formula, symmetry, case, theory, RPA-corrected platinum vacancy formation energy [eV]
Ba1 Pt5, P6/mmm, neutral platinum vacancy, r2SCAN with the RPA's correction, 1.17
Al1 Pa1 Pt5, P4/mmm, neutral platinum vacancy, r2SCAN with the RPA's correction, 1.66
Mo1 Pt2, Immm, neutral platinum vacancy, r2SCAN with the RPA's correction, 2.60
Ba1 Li2 Pt3, P6/mmm, neutral platinum vacancy, r2SCAN with the RPA's correction, 2.06